Computed values

| Crystal | Symmetry | Method | Result |
|---|---|---|---|
| Cs2Ga2TeS3 | Cm, #8 | r2SCAN+rVV10 | energy above hull 37 meV/atom; cohesive energy 3.57 eV/atom; density 3.97 g/cm³; formation energy with spin-orbit coupling -1.147 eV/atom |
| CaAg2O4 | Pbcm, #57 | DFT-r2SCAN | volume 13.0 Å³ per atom |